- Sn3S2Se4 (space group #156): LAK hole effective mass (harmonic mean over directions) 0.662 mₑ
- BiScSr2O6 (space group #15): PBEsol (remark: doubtful) hole effective mass (harmonic mean over directions) 1.538 mₑ
- Nb2LiNaO6 (space group #146), (0001) biaxial strain, ε_∥ = +2%, ε_⊥ = 0: r2SCAN hole effective mass (harmonic mean over directions) 2.976 mₑ
- Nb2PbO6 (space group #146), under biaxial strain of +0.5% in the (0001) plane: PBEsol hole effective mass (harmonic mean over directions) 2.176 mₑ, strain energy per atom 0.283 meV/atom, average in-plane stress (tensile positive) 1.109 GPa
- ordered Zr0.5Ti0.5O2 (space group #11): r2SCAN (remark: doubtful: the cell's symmetry or starting geometry may have kept it from a lower structure) hole effective mass (harmonic mean over directions) 2.138 mₑ
- GeSi4 (space group R3m): PBE hole effective mass (harmonic mean over directions) 0.193 mₑ
- ordered Ge1.5Si1.5N4 (space group #9), under biaxial strain of -0.75% in the (001) plane: PBE (remark: doubtful) hole effective mass (harmonic mean over directions) 1.565 mₑ
- ordered Ge0.5Si0.5O2 (space group #14), +1% uniaxial deformation along [001]: GLLB-SC hole effective mass (harmonic mean over directions) 1.490 mₑ